Within r²SCAN+rVV10, a free-standing (001) film of 8 cation layers cut from polar orthorhombic (Pca21) ZrO2 (polar axis c, with 1 × (OH⁻ added on the positive face and H⁺ added on the negative face) per 27 Å² cell) (remark: not checked against measurements; rough, as the bare film leaves this phase) is found to have a reaction energy ΔE per +/− charge pair deposited on the surfaces of the adsorbate-free slab, with H2O as reactant (negative if downhill) of -0.914 eV.

Within one-shot HSE06 on r²SCAN+rVV10 orbitals and geometries, a t-HfO2 (101) slab in vacuum (P42/nmc, 5 cation layers) (reference cell for hkl: 3.6 × 3.6 × 5.2 Å, adsorbate loading per face: 3 NH3 per 45 Å²) (remark: not checked against measurements; the bare film is only metastable; it may have no barrier to the lower form; only metastable) is found to have an energy of adsorption on the initially bare film, per NH3 (negative when energetically favoured) of -0.803 eV.

Within LDA on r²SCAN+rVV10 geometries, a slab model of the orthorhombic Pca21 Hf0.5Zr0.5O2 (001) surface (free-standing, 6 cation layers) (alternating hafnium and zirconium planes, polar direction c, 1 by 2 cell of area 53 Å² in which the positive face gains 1 OH⁻ and the negative face gains 1 H⁺) (remark: not checked against measurements; includes the effect of the field from its faces' net charge; rough, as the bare film leaves this phase) is found to have a reaction energy ΔE per +/− charge pair deposited on the surfaces of the adsorbate-free slab, with H2O as reactant (negative if downhill) of -0.677 eV.